* Ag3SbTe3 (R-3): r2SCAN+rVV10 density of states effective mass for electrons 0.89 mₑ, CB effective density of states at room temperature 2.1e+19 cm⁻³, splitting between the lowest and second-lowest conduction bands 0.25 eV, hole mass 0.39 mₑ, valence-band density-of-states effective mass 1.4 mₑ, effective density of states at the valence band edge at room temperature 4e+19 cm⁻³